First-principles data

DFT (r2SCAN) predicts that CsSnI3 (caesium tin iodide) (Pnma) has an E_f of -1.1 eV atom⁻¹.

r2SCAN+U gives Ag7Mg7Fe3AlO3F27 (P3) a crystallographic density Dx of 4.82 g/cc and a decomposition energy ΔEd (compound minus competing phases) of 40 meV per atom.

DFT (r2SCAN) predicts that Pd3AgSe (100) (Pa-3) has an E_vac − EF of 4.8 eV.

DFT (r2SCAN) gives Ni5CuSbSe2 (001) (I-4m2) (spin-paired calculation) an E_vac − EF of 4.2 eV.

r2SCAN+rVV10 gives Mo3Te5 (P-1) a N(EF) of 0.16 per eV per atom.

r2SCAN+rVV10 gives Bi2TeSe5 (P1) a V/N of 30 Å³/atom.

r2SCAN+rVV10 predicts that Zn2GaO2(AsO4) (P21/m) has a theoretical smallest direct gap of 2.31 eV.

r2SCAN+rVV10 gives NiAs-type cobaltous sulfide (P63/mmc) a magnetic moment per atom of 0.0 μ_B/atom.

HSE06 with spin-orbit coupling predicts that KBiTe (R-3m) has a difference between the direct and fundamental band gaps (HSE06+SOC) of 0.00 eV, an Eg(HSE06) − Eg(HSE06+SOC) of -0.56 eV and an Eg (HSE06, no SOC) of 0.00 eV.

HSE06+D3 predicts that Bi2IrSe5 (C2/m) has a magnetic moment per atom of 0.0 μ_B/atom.

DFT (r2SCAN) gives MgZrSe3 (Imma) a magnetic moment per atom of 0.0 μ_B/atom.

r2SCANh predicts that BiInO3 (Pna21) has an E_f of -1.5 eV atom⁻¹.

r2SCAN+U predicts that La2VO5 (P21/m) has an E_f of -3.4 eV atom⁻¹.

DFT (r2SCAN) predicts that TiTa2VCr5 (P-3m1) has a V/N of 14 Å³/atom.

hybrid DFT (HSE06) predicts that BaV3O8 (P21/m) has an E_f of -2.7 eV atom⁻¹.

r2SCAN+U gives RbFe3Mo2O11 (P321) a crystallographic density Dx of 3.99 g/cc and a decomposition energy ΔEd (compound minus competing phases) of 84 meV per atom.